Simulation summary

Within revTPSS, Pd2AuSn2 (P3m1, trigonal) (pressurized to 3 GPa) is found to have a density of states N(E) averaged over approximately EF ± 0.2 eV of 0.356 states/eV per atom.

Within PBEsol, MgCuZn2Se4 (I-42m, tetragonal) (keeping the MgAgZn2Se4 lattice) is found to have a density of states N(E) averaged over approximately EF ± 0.2 eV of 0.615 states/eV per atom.